With optB88-vdW on rev-vdW-DF2 geometries, we obtain for an ordered monolayer of the phosphonic acid C18H39O3P (R-PO(OH)2 → RPO3H* + ½ H2, R = octadecyl) on bare Co(0001) (3.17 molecules per nm², 1 per cell) (remark: not checked against measurements) a ΔE_rxn per molecule (vs uncoated surface + gas, negative if favourable) of -3.85 eV. Calculations on an ordered monolayer of the phosphonic acid C6H2F5O3P (R-PO(OH)2 → RPO3H* + H*, R = pentafluorophenyl, H* on a surface anion) on bare wurtzite ZnO(10-10) (3.98 molecules per nm², 2 per cell) with BEEF-vdW on rev-vdW-DF2 geometries (remark: not checked against measurements; protons moved, so the layer isn't quite the equation's product) yield a ΔE_rxn per molecule (vs uncoated surface + gas, negative if favourable) of -2.73 eV. With rev-vdW-DF2, we obtain for an ordered monolayer of the phosphonic acid C4H11O3P (R-PO(OH)2 → RPO3H* + H*, R = butyl, H* on a surface anion) on bare monoclinic ZrO2(001) (2.48 molecules per nm², 2 per cell) (remark: not checked against measurements; the surface may rebuild to a lower form; protons moved, so the layer isn't quite the equation's product; includes a rearrangement of the surface) a ΔE_rxn per molecule (vs uncoated surface + gas, negative if favourable) of -3.82 eV and a SAM formation energy per area vs the unfunctionalized surface and gas-phase precursor (favorable when negative) of -9.5 eV/nm². Calculations on an ordered monolayer of the sulfonic acid C8H18O3S (R-SO3H → RSO3* + H*, R = octyl, H* on a surface anion) on bare tetragonal SrTiO3(001), TiO2-ended (4.95 molecules per nm², 3 per cell) with BEEF-vdW on rev-vdW-DF2 geometries (remark: not checked against measurements) yield a ΔE_rxn per molecule (vs uncoated surface + gas, negative if favourable) of -2.06 eV.